DFT results

Task: estimate the PBEsol result for ordered Ga₀.₅Al₀.₅N [No. 156] (at 9 GPa).
Answer: min. optical phonon freq. at Γ (imag. as negative) 177.9 1/cm, isotropic average of the lattice thermal conductivity tensor at 300 K 204.6 W/mK, κL (⊥ c, 300 K) 235.7 W/mK and lattice thermal conductivity (κxx + κyy + κzz)/3 at 300 K with one isotope per element 225.7 W/mK

Q: What does PBEsol give for Hg₂CdTe₃ [No. 36]?
A: The GH is 13.49 GPa, the E_VRH is 36.50 GPa, the highest phonon frequency at q = 0 for the cell used in the calculation is 148.9 1/cm, the alloy formation enthalpy from the P63mc parent compounds CdTe and HgTe is 3.601 meV/atom, the Poisson's ratio (Voigt–Reuss–Hill average) is 0.353 and the vL (polycrystal) is 2.869 km/s.

Task: estimate the HSE06 result for VTi3C4 [Cmmm].
Answer: ΔEf -0.92 eV/atom

Task: estimate the WC result for Zn2Sn [Fm-3m].
Answer: V/N 21.2 A^3/atom

Task: estimate the r2SCAN+SOC result for VTi₄HfN₆ [No. 123].
Answer: mean density of states in a window of roughly ±0.4 eV centred on EF 0.506 states/eV per atom

Q: What does PET-MAD-S 1.6 (machine-learned potential) give for FrTl2NbSeS3 [Cm]?
A: The transverse acoustic velocity vT in polycrystalline form is 1.069 km/s and the elastic Debye temperature θD is 109.6 K.

Task: estimate the HSE06 result for MgZnSe2 [R-3m] (+2% biaxial strain in the (0001) plane, other dimensions held).
Answer: theoretical minimum direct energy gap 1.488 eV

Q: What does PET-OMat-S+D3(BJ) (machine-learned potential) give for Ga₅InSb₅As [No. 156]?
A: The ΔEf is -0.08 eV/atom.

Task: estimate the r2SCAN+D3(BJ) result for ZrS2 [R-3m].
Answer: min. optical phonon freq. at Γ (imag. as negative) 161.7 1/cm, isotropic average of the lattice thermal conductivity tensor at 300 K 11.74 W/mK, κL (⊥ c, 300 K) 16.16 W/mK and lattice thermal conductivity (κxx + κyy + κzz)/3 at 300 K with one isotope per element 11.92 W/mK
Experiment gives ZrS2 (P-3m1) a thermal conductivity of 2.22 W/(m K).

Q: What does HISS+SOC give for SnCd₂Se₂S₂ [No. 42]?
A: The theoretical minimum direct energy gap is 2.579 eV.

Task: estimate the PET-OMat-S (machine-learned potential) result for Ti2NbMg [P4/mmm] (remark: without LO-TO splitting).
Answer: highest phonon wavenumber at q = 0 (without LO–TO splitting) 271 1/cm

Task: estimate the rVV10 result for hexagonal GaTe.
Answer: min. optical phonon freq. at Γ (imag. as negative) 17.03 1/cm

Q: What does PET-OMat-S (machine-learned potential) give for NiAl₅ [No. 123]?
A: The ΔEf is -0.20 eV/atom.

Task: estimate the PBEsol result for MgCdSeS [Pmm2].
Answer: V/N 20.0 A^3/atom

Q: What does MS-PBEl give for Na₃H₂At [No. 139]?
A: The theoretical minimum direct energy gap is 3.990 eV.

Task: estimate the PBEsol result for Zn4SeTe3 [P-4m2] (remark: without LO-TO splitting).
Answer: highest phonon wavenumber at q = 0 (without LO–TO splitting) 209 1/cm